Calculated properties

We ran r²SCAN shifted to the HSE06 gap on ordered Cs1.5Rb0.5HgSn (Pm) and found that its refractive index at long wavelengths is 3.31, its electronic permittivity is 11.0, its refractive index at 589 nm is 3.68, its birefringence at long wavelengths is 0.820, its birefringence at 589 nm is 1.805 and its onset of direct absorption at 1 per μm is 0.74 eV.

We ran r²SCAN+U on BaFe2P2O8 (P1) and found that its elastic constant (C44) is 35.4 GPa, its elastic constant (C55) is 40.5 GPa, its elastic constant (C66) is 49.9 GPa, its elastic constant (C14) is -6.2 GPa, its elastic constant (C15) is -0.5 GPa and its elastic constant (C16) is 1.2 GPa.

When ReCdO4I (C2/m) is calculated with r²SCAN, the electrons per atom (filled shells, I 5p) is 5.5 and the band centre from the valence band top (filled shells, I 5p) is -1.23 eV.

When ordered PtGe0.25Si0.75 (Pm) is calculated with r²SCAN, the resistivity times mean free path along worst axis is 21.6 ×10⁻¹⁶ Ω m².